- 4H-SiC, O–O complex (O(C)–O(C)), 4H polytype, q = -1, S = 1/2, C(h)–C(h) sites, near-C1 symmetry: PBEsol on HSE06 geometries spin population summed over all C atoms 0.30 electrons, spin population summed over all O atoms 0.03 electrons, spin population summed over all Si atoms 0.67 electrons